Calculated properties

We ran r2SCAN+rVV10 on the band of the O-H stretch of hydrogen-bonded OH bonded to Si (the lower in wavenumber of 2 such; one mode per cell) at the reacting site after the step Si-O-H* + HfCl4 → Si-O-HfCl3* + HCl (earlier: SiCl4 binds at O-H and loses Cl as HCl, then H2O replaces the grafted group's Cl with OH, releasing HCl (three times)) on α-cristobalite SiO2(101) surface with 4.9 single silanol groups per nm² (cell covering 1.6 square nanometres) (remark: not checked against measurements; the product may have lower forms) and found that its infrared band strength per cell for out-of-plane polarisation is 28 km/mol.